DFT results

Al5P2Sb3 (C2)
functional: PET-MAD-S 1.6 (machine-learned potential)
energy of formation: -0.40 eV per atom

Mo3Sb (Pm-3n)
functional: r2SCAN+SOC
energy of formation: 0.11 eV per atom

LaYAuZn (F-43m)
functional: AM05
energy of formation: -0.45 eV per atom

Zr6WPt (I4/mmm)
functional: MACE-MPA-0 (machine-learned potential)
energy of formation: -0.21 eV per atom